First-principles data

compound & space group & case & functional & calculated electronic band gap [eV] \\
\hline
monoclinic MgZnMo2O8 & C2/m & - & HSE06 & 5.03 \\
wolframite-type InVO4 & P2/c & no spin & r2SCAN+rVV10 & 1.99 \\